{"formula": "BiSb3Se2Te4", "case": "sheet, +0.5% biaxial strain in its plane", "xc": "PBE+D3(BJ)", "ionization potential (IP) [eV]": 5.08}
{"formula": "linnaeite (Co3S4)", "case": "-0.8% uniaxial strain along [001]", "xc": "PET-MAD-S 1.6 (machine-learned potential)", "strain energy E_s [meV/atom]": 0.459, "σ (uniaxial, tension positive) [GPa]": -1.388}
{"formula": "Cd5HgS3Se3", "sg": "Cm", "case": "+3% biaxial strain in the (001) plane, other dimensions held", "xc": "MACE-MPA-0 (machine-learned potential)", "strain energy E_s [meV/atom]": 14.27, "avg. in-plane stress (+ = tension) [GPa]": 2.527}
{"formula": "InGa3P4", "sg": "Cm", "xc": "revPBE", "mean atomic volume [Å3/atom]": 23.0}